Simulation summary

When monoclinic Sb8Te3 [#12] is calculated with r²SCAN+rVV10, the density of states within about 0.4 eV of the Fermi level is 0.159 states/eV per atom. We ran DFT-HSE06 on a neutral nitrogen interstitial defect in monoclinic Sc6Au5Ga [#12] (36-atom host supercell) and found that its density of states within about 0.4 eV of the Fermi level is 0.452 states/eV per atom. When tetragonal Y2Co2In [#127] is calculated with DFT (LDA), the density of states within about 0.4 eV of the Fermi level is 1.000 states/eV per atom and the spin polarisation near the Fermi level is -9.39 %. When a neutral Ti vacancy in CaTi2Ga4 [I4/mmm] (28-atom cell) is calculated with DFT-PBEsol, the density of states within about 0.4 eV of the Fermi level is 0.773 states/eV per atom. When Y7Sc7TeSe13 [R3] is calculated with HSEsol, the density of states within about 0.4 eV of the Fermi level is 0.437 states/eV per atom. When monoclinic Rh2CuAl8 [#12] is calculated with OFR2, the density of states within about 0.4 eV of the Fermi level is 0.297 states/eV per atom. We ran DFT-HSE06 on Sc substituting for Y in LaY2In9 [P4/mmm] (1 in 4) and found that its density of states within about 0.4 eV of the Fermi level is 0.378 states/eV per atom. We ran DFT-r2SCAN on a sulfur-on-nitrogen substitution (site 2 of 3) in rhombohedral Hf3Zr4N7 [#146] (sublattice concentration 1/14) and found that its density of states within about 0.4 eV of the Fermi level is 0.331 states/eV per atom. When a neutral O interstitial in Nb15In [Pm-3m] (32-atom cell) is calculated with DFT-HSE06, the density of states within about 0.4 eV of the Fermi level is 0.816 states/eV per atom. When orthorhombic Mn8FeCoPt6 [#69] is calculated with vdW-DF2 (remark: not the ground state), the density of states within about 0.4 eV of the Fermi level is 0.861 states/eV per atom, the spin polarisation near the Fermi level is 12.54 % and the largest spin moment on one atom is 3.540 μB. When hexagonal PtNi3 [#194] is calculated with DFT-PBEsol, the density of states within about 0.4 eV of the Fermi level is 1.610 states/eV per atom, the spin polarisation near the Fermi level is -57.67 % and the largest spin moment on one atom is 0.717 μB. When TaIr2 [Pnma] is calculated with DFT-PBEsol, the density of states within about 0.4 eV of the Fermi level is 0.558 states/eV per atom. When Nb2Fe3Co [R-3m] is calculated with DFT-r2SCAN, the density of states within about 0.4 eV of the Fermi level is 0.960 states/eV per atom, the spin polarisation near the Fermi level is 13.49 % and the largest spin moment on one atom is 2.582 μB. We ran r²SCAN+D3(BJ)-ATM on trigonal Cs2NaVI6 [#164] (remark: doubtful: the run may have ended in a false, metastable or unconverged electronic or spin state) and found that its density of states within about 0.4 eV of the Fermi level is 0.391 states/eV per atom, its spin polarisation near the Fermi level is 86.94 % and its largest spin moment on one atom is 2.128 μB. When Y3HfNi8 [R3m] is calculated with r²SCAN+rVV10, the density of states within about 0.4 eV of the Fermi level is 0.640 states/eV per atom. When a nickel-on-aluminum substitution in tetragonal HfFePdAl [#119] (sublattice concentration 1/8) is calculated with DFT-PBEsol, the density of states within about 0.4 eV of the Fermi level is 0.684 states/eV per atom, the net spin moment of the cell is 0.000 μB and the largest spin moment on one atom is 1.153 μB. When a zirconium-on-uranium substitution in orthorhombic UFeSi [#62] (25% Zr doping) is calculated with PBEsol+SOC (remark: doubtful), the density of states within about 0.4 eV of the Fermi level is 1.424 states/eV per atom, the net spin moment of the cell is 0.265 μB, the largest spin moment on one atom is 0.156 μB and the largest orbital moment on one atom, in size is 0.124 μB. We ran DFT-PBEsol on an iridium-on-platinum substitution in tetragonal Pt2AgSe4 [#141] (sublattice concentration 1/8) and found that its density of states within about 0.4 eV of the Fermi level is 0.402 states/eV per atom. When a selenium-on-sulfur substitution in rhombohedral Sc2BiS [#166] (sublattice concentration 1/7) is calculated with DFT (LDA), the density of states within about 0.4 eV of the Fermi level is 0.524 states/eV per atom. We ran DFT-HSE06 on a titanium-on-yttrium substitution in orthorhombic YNi3Zn2 [#65] (sublattice concentration 1/6) and found that its density of states within about 0.4 eV of the Fermi level is 0.450 states/eV per atom. When an indium-on-aluminum substitution in tetragonal HfRh4Zn2Al [#123] (sublattice concentration 1/4) is calculated with DFT-HSE06, the density of states within about 0.4 eV of the Fermi level is 0.186 states/eV per atom. We ran OFR2 on trigonal TaNbN [#164] and found that its density of states within about 0.4 eV of the Fermi level is 0.446 states/eV per atom. We ran HSE12s on Ti substituting for Zr in Hf3Zr3In [P63/m] (1 in 12) and found that its density of states within about 0.4 eV of the Fermi level is 0.753 states/eV per atom. We ran DFT-PBEsol on a neutral nitrogen-site vacancy (next to 2 Hf and 4 Ti) in tetragonal HfTi3C2N2 [#123] (32-atom host supercell) and found that its density of states within about 0.4 eV of the Fermi level is 0.299 states/eV per atom. We ran r²SCAN+D3(BJ) on a bromine-on-selenium substitution (site 7 of 7) in trigonal HfZr4Se7Te3 [#156] (sublattice concentration 1/21) and found that its density of states within about 0.4 eV of the Fermi level is 0.268 states/eV per atom. We ran DFT-PBEsol on Ru6Ta3Mo3Ni4 [Fmm2] and found that its density of states within about 0.4 eV of the Fermi level is 0.925 states/eV per atom and its energy of mixing from Ru3Mo3Ni2 and Ru3Ta3Ni2 in the P4mm structure is -24.86 meV/atom. We ran HISS on an aluminum-on-niobium substitution (7-fold site) in tetragonal Nb5Se4 [#87] (sublattice concentration 1/15) and found that its density of states within about 0.4 eV of the Fermi level is 0.368 states/eV per atom. We ran r²SCAN-L on cubic TiNbCo6 [#225] and found that its density of states within about 0.4 eV of the Fermi level is 1.120 states/eV per atom. We ran DFT-r2SCAN on a neutral titanium-site vacancy (site 2 of 3) in tetragonal Ti4Mo3Al9 [#123] (32-atom host supercell) and found that its density of states within about 0.4 eV of the Fermi level is 0.587 states/eV per atom. We ran DFT-HSE06 on Na substituting for Ge in Cu2GeS3 [Imm2] (1 in 5) and found that its density of states within about 0.4 eV of the Fermi level is 0.294 states/eV per atom. When a neutral rhodium-site vacancy in cubic RhCoAl2 [#225] (32-atom host supercell) is calculated with r²SCAN+rVV10, the density of states within about 0.4 eV of the Fermi level is 0.298 states/eV per atom. When orthorhombic Sr3Pd4Sb4 [#47] is calculated with AM05, the density of states within about 0.4 eV of the Fermi level is 0.343 states/eV per atom.